DFT results

With r²SCAN, we obtain for NiS₆Zr₃ in #148 a N_3d(EF) of Ni in states/(eV·Ni atom) of 1.01, a N_4d(EF) of Zr in states/(eV·Zr atom) of 0.54 and a N_3p(EF) of S in states/(eV·S atom) of 0.090.